Computed values

With DFT-PBEsol, we obtain for CaDyS2 in Fd-3m, no. 227 a modulus of elasticity in shear of 53 GPa and an elastic modulus of 130 GPa.
Calculations on SrPtH4 in Immm, no. 71 with DFT-r2SCAN yield a modulus of elasticity in shear of 19.6 GPa and an elastic modulus of 51 GPa.
With DFT-r2SCAN, we obtain for ZnAu2O4 in C2/c a modulus of elasticity in shear of 48 GPa.
Calculations on KLiNiF6 in F-43m, no. 216 with r2SCAN+U yield a modulus of elasticity in shear of 19.1 GPa and an elastic modulus of 50 GPa.
Calculations on TmZn3 in Pnma, no. 62 with DFT-r2SCAN yield a modulus of elasticity in shear of 49 GPa and an elastic modulus of 124 GPa.
Calculations on GeF3 in P21/c, no. 14 with DFT-r2SCAN yield a modulus of elasticity in shear of 13 GPa and an elastic modulus of 33 GPa.
With DFT-PBEsol, we obtain for CaRu3B2 in P6/mmm, no. 191 a modulus of elasticity in shear of 75 GPa and an elastic modulus of 202 GPa.
With r2SCAN+rVV10, we obtain for potassium iodide (KI) in Fm-3m, no. 225 a modulus of elasticity in shear of 7 GPa and an elastic modulus of 18 GPa. Measurements on it find a shear modulus of 5.9 GPa (298 K, Hill average of single-crystal elastic constants, ultrasonic) and a Young's modulus of 14 GPa.